DFT results

Rh<sub>3</sub>Co (P6<sub>3</sub>/mmc), Au replacing Rh, 1 in every 18 substituted; DFT-r2SCAN; spin polarisation in the vicinity of the Fermi level: -15.59 %
HfVS<sub>4</sub> (P-3m1), neutral Hf-on-vanadium antisite, supercell of 36 atoms; DFT (LDA); spin polarisation in the vicinity of the Fermi level: 71.91 %
BaMnPF (P4/nmm), neutral Mn vacancy, 32-atom cell; DFT-PBEsol (remark: doubtful: the average over energy may be far from the value at the Fermi level itself, and can even change the other way); spin polarisation in the vicinity of the Fermi level: -40.61 %
MnNiS<sub>4</sub> (C2/m), isolated sheet, 2-layer-thick film; rVV10 (remark: doubtful); spin polarisation in the vicinity of the Fermi level: -29.88 %
NdTe3 (Cmcm), sheet, 2 layers; rVV10; spin polarisation in the vicinity of the Fermi level: 41.80 %; largest local spin magnetic moment μ<sub>spin</sub>: 3.148 μ_B
PdRuF<sub>6</sub> (R-3); DFT-r2SCAN (remark: doubtful: a missing or small moment may come from starting with too little spin, or none); spin polarisation in the vicinity of the Fermi level: 2.19 %
Heusler FeCo<sub>2</sub>Ge, Pd replacing Fe, 1 in every 8 substituted; DFT-r2SCAN (remark: doubtful); spin polarisation in the vicinity of the Fermi level: -1.15 %
HfTi<sub>2</sub>Al<sub>2</sub>, (100)-oriented film, slab thickness of about 7 Å, indexed in the ordered cell, Al atoms nearest the surface replaced with Mg; DFT-HSE06; spin polarisation in the vicinity of the Fermi level: 8.41 %; largest local spin magnetic moment μ<sub>spin</sub>: 1.218 μ_B